Simulation summary

BEEF-vdW run on Sr₂OPo (P4/nmm) finished: formation enthalpy = -2.2 eV/atom
PET-OMAD-S (machine-learned potential) run on Cs₂GeCl₅Br (I4mm) finished: formation enthalpy = -1.5 eV/atom
LAK run on AlRuNi₂C (P4/mmm) (remark: doubtful: it includes the strain energy of another functional's geometry) finished: formation enthalpy = -0.1 eV/atom
DFT-LDA run on Ce2STeH2 (P-3m1) finished: formation enthalpy = -1.4 eV/atom
SevenNet-l3i5 (machine-learned potential) run on ScNi₆Zn (P6̄m2) finished: formation enthalpy = -0.3 eV/atom
r2SCAN+rVV10 run on TaW₅Cr (Fmm2) (remark: doubtful: it includes the strain energy of another functional's geometry) finished: formation enthalpy = 0.1 eV/atom
r2SCAN+rVV10 run on RbAgF₃ (I4/mcm) (remark: doubtful: it includes the strain energy of another functional's geometry) finished: formation enthalpy = -2.1 eV/atom
DFT (r2SCAN) run on Rb₂MgF₂I₂ (I4/mmm) finished: formation enthalpy = -2.4 eV/atom
DFT (PBEsol) run on Ni4SiGe (Pmn21) finished: formation enthalpy = -0.5 eV/atom
DFT (r2SCAN) run on BaSrMg₅Ag₅ (Pmmm) finished: formation enthalpy = -0.2 eV/atom
DFT-LDA run on TaSiC2 (P3m1) (remark: doubtful: it includes the strain energy of another functional's geometry) finished: formation enthalpy = 0.1 eV/atom
AM05 run on ordered Ge₀.₄Si₀.₆ (Imma) (remark: doubtful: it includes the strain energy of another functional's geometry) finished: formation enthalpy = 0.0 eV/atom
hybrid DFT (HSE06) run on Cd₄Sb₂S (I4/mmm) finished: formation enthalpy = 0.0 eV/atom
SevenNet-0 (machine-learned potential) run on CaPdMn (Imma) (remark: not the ground state) finished: formation enthalpy = -0.2 eV/atom
SCAN+rVV10 run on CaMgPd2Si2 (P-3m1) (remark: doubtful: it includes the strain energy of another functional's geometry) finished: formation enthalpy = -0.7 eV/atom
r2SCAN+rVV10 run on YInPt₂O₇ (Imma) finished: formation enthalpy = -1.8 eV/atom
DFT (r2SCAN) run on Cu6Ge (R-3m) finished: formation enthalpy = 0.0 eV/atom
rSCAN run on Cd2ZnS2Se (I4mm) (remark: doubtful: it includes the strain energy of another functional's geometry) finished: formation enthalpy = -0.6 eV/atom
SCAN run on ordered Hf₀.₂₅Ti₀.₇₅O₂ (C2/m) (remark: doubtful: it includes the strain energy of another functional's geometry) finished: formation enthalpy = -3.5 eV/atom
r2SCAN+D4 run on C6H8N2 (P21/c) (remark: doubtful: it includes the strain energy of another functional's geometry) finished: formation enthalpy = -0.1 eV/atom
DFT (r2SCAN) run on La₈Y₂Sb₂SeS₃ (C2/m) finished: formation enthalpy = -1.3 eV/atom
vdW-DF2 run on MoSi₃C₄ (Fmm2), Aem2-type ordering (remark: doubtful: it includes the strain energy of another functional's geometry) finished: formation enthalpy = 0.2 eV/atom
BEEF-vdW run on CrFe2Ru (I-4m2) (remark: doubtful: it includes the strain energy of another functional's geometry) finished: formation enthalpy = 0.2 eV/atom
MS-PBEl run on hafnium monosilicide (Fm3̄m) finished: formation enthalpy = -0.5 eV/atom; vs measured: HfSi (Pnma): formation enthalpy -142 kJ/mol (298 K)
SCAN+rVV10 run on HfTiGe (P4/nmm) finished: formation enthalpy = -0.8 eV/atom
PET-OMAD-S (machine-learned potential) run on In₄Al₃As₄Sb₃ (R3m) finished: formation enthalpy = -0.2 eV/atom
SevenNet-0 (machine-learned potential) run on ZrHf2Al4 (I4/mmm) finished: formation enthalpy = -0.4 eV/atom
PET-OMat-S (machine-learned potential) run on TaNb₅W₄Al₂ (I4mm) finished: formation enthalpy = -0.1 eV/atom
DFT (PBEsol) run on BaPtN (P4₂/mmc) finished: formation enthalpy = -0.7 eV/atom
MACE-MPA-0+D3(BJ) (machine-learned potential) run on GaCuS₂ (R3̄m) finished: formation enthalpy = -0.4 eV/atom
BEEF-vdW run on CrRu2ZnGa (Pmmn) (remark: doubtful: it includes the strain energy of another functional's geometry) finished: formation enthalpy = 0.0 eV/atom
DFT (r2SCAN) run on Cs₄Au₂PSb (Amm2) finished: formation enthalpy = -0.6 eV/atom